Simulation summary

Within r2SCAN+rVV10, monolayer SnS on Pt3Sn(111) (remark: the sheet didn't stay whole) is found to have an unrelaxed separation energy per unit area of 1.85 J m⁻², an interlayer spacing at the contact of 2.46 Å, a WF of the contact of 5.21 eV and a VL shift on addition of the two-dimensional layer of -0.978 eV.
GaAs(110)/La$_2$Zr$_2$O$_7$(110) was studied in r2SCAN+rVV10, where its work of separation equals 0.800 J m⁻², its shortest interfacial contact distance equals 1.92 Å and its interface dipole equals 1.84 eV.
Within r2SCAN+rVV10 with HSE06 band edges, cubic La$_2$O$_3$(110) with a ZnSe(110) overlayer is found to have a VBM of the film relative to the substrate of 1.70 eV and a CBM of the film relative to the substrate of -0.873 eV.
Within r2SCAN+rVV10, Ti$_2$AlC(0001)/LiC(112) (remark: this method failed a lab check: work of separation) is found to have a work of separation of 2.62 J m⁻².
rock-salt tantalum mononitride was studied in r2SCAN, where its G equals 120 GPa and its Young's modulus E equals 324 GPa. As measured, TaN (hexagonal) has a Young's modulus of 590 GPa.
trigonal N$_4$Y$_3$Zr$_2$ in P-3m1 was studied in r2SCAN, where its bulk modulus equals 150 GPa.
Within r2SCAN+rVV10 with HSE06 band edges, PbPo(110) with an AlP(110) overlayer is found to have a VBM of the film relative to the substrate of -0.954 eV and a CBM of the film relative to the substrate of 1.17 eV.
Within r2SCAN, orthorhombic Au$_3$Ca$_2$La in Cmmm is found to have a ρ of 9.10 g/cm3, an E$_{hull}$ (compound itself excluded from the hull) of 36 meV per atom, a cohesive energy per atom of 3.90 eV per atom and a DOS at E$_F$ of 0.59 per eV per atom.
Within r2SCAN+rVV10, cubic TaN(100)/Cu$_3$Sn(001) is found to have a work of separation of 1.72 J m⁻², a shortest interfacial contact distance of 2.66 Å and a contact potential difference Φ(film) − Φ(substrate) of -1.59 eV.
Within r2SCAN+rVV10, the BaO(001)–Ag(001) interface is found to have a metal–substrate distance of 2.82 Å.
ZrN(100)/CoAl(100), coincidence cell 2 was studied in r2SCAN+rVV10, where its work of separation equals 3.55 J m⁻², its shortest interfacial contact distance equals 1.98 Å and its contact potential difference Φ(film) − Φ(substrate) equals -2.13 eV.
Within r2SCAN+rVV10, TiSe$_2$(0001)/Nb$_2$O$_5$(001) is found to have a shortest interfacial contact distance of 2.94 Å and an interface dipole of -0.0849 eV.
RbLuSe$_2$(0001)/InPO$_4$(010) was studied in r2SCAN+rVV10, where its work of separation equals 0.810 J m⁻², its shortest interfacial contact distance equals 2.73 Å and its interface dipole equals -5.66 eV.
Within r2SCAN, hexagonal CSTi$_2$ in P6$_3$/mmc is found to have a net spin moment of 0.0 μ_B/atom.
Within r2SCAN+rVV10 with HSE06 band edges, C2/c CaGa4O7(100) on Ibam SiSe2(110) is found to have a VBM of the film relative to the substrate of -0.465 eV and a CBM of the film relative to the substrate of 1.36 eV.
InGaSb$_2$(100) [zincblende (110)]/ScAuSn(110) was studied in r2SCAN+rVV10, where its work of separation equals 1.94 J m⁻², its shortest interfacial contact distance equals 2.70 Å and its interface dipole equals -0.0800 eV.